Calculated properties

At the DFT (r2SCAN) level, a Zn atom (bonded to 4 O at 1.90 to 2.12 Å) in melt-quenched amorphous InGaZnO4 (quench rate 3 K/ps) (pristine structure from quench run 7) (remark: such values missed their lab check; a learned potential made the glass) shows a quadrupole coupling C_Q of ⁶⁷Zn of 23.2 MHz and a field-gradient asymmetry η of 0.57.